DFT results

When La on Hf's site in monoclinic HfO2 (P21/c) (charge 0, spin 1/2, about C1 symmetry, nucleus: Hf with 7 O at 2.02 to 2.29 Å, 3.89 Å from the atom with the most spin) is calculated with PBEsol on HSE06 geometries (remark: the isotropic part lacks core polarization), the isotropic component of the ¹⁷⁷Hf hyperfine tensor is 0.34 MHz and the axial part (A∥ − A_iso)/2 of the ¹⁷⁷Hf hyperfine tensor is 3.39 MHz.